Computed values

A sheet of Pt2Se3Te [Pm] (2 layers) was studied in DFT-LDA (remark: doubtful), where its ionization energy equals 4.62 eV.
the (11-20) Bi2AcLi2Rb surface [P-3m1] (9.8 Å thin film) was studied in DFT (PBEsol), where its ionization energy equals 3.32 eV.